Computed values

Within DFT-PBE, ZrBe$_2$H [P$\bar{6}$m2] is found to have a density of 4.47 g/cm³, an energy above competing phases of 68 meV/atom, a cohesive energy of 4.27 eV/atom and a states at Fermi level of 0.32 per eV per atom. Measurements on MgTi2O4 (spinel, Fd-3m) find a density of 4.05 g/cm³ (pycnometry). MgTi$_2$O$_4$ [R3m] was studied in DFT (r2SCAN), where its density equals 4.01 g/cm³, its energy above competing phases equals 20 meV/atom, its cohesive energy equals 6.30 eV/atom and its states at Fermi level equals 0.33 per eV per atom.